Calculated properties

r2SCAN meta-GGA gives an O vacancy whose neighbors include 2 N in place of 2 O, near the interface of a-Al2O3 on a-In3GaZn2O8 (0.4 angstroms inside the In3GaZn2O8 (amorphous) from interface 1) (remark: one site in one model; one charge is only metastable; the glass itself may hold the carrier; an unsure charge correction; the same calculation in HSE06 missed its lab check) a thermodynamic charge-state transition energy (+4/+3) measured from the valence band top of amorphous In3GaZn2O8 of 1.31 eV. r2SCAN meta-GGA predicts that Mg_In-H complex near the a-HfO2/a-In3GaZn2O8 interface (3.2 angstroms inside the In3GaZn2O8 (amorphous) from interface 1) (remark: one site in one model; one charge is only metastable; the glass itself may hold the carrier; the same calculation in HSE06 missed its lab check) has a thermodynamic charge-state transition energy (+2/0) measured from the valence band top of amorphous In3GaZn2O8 of -0.12 eV.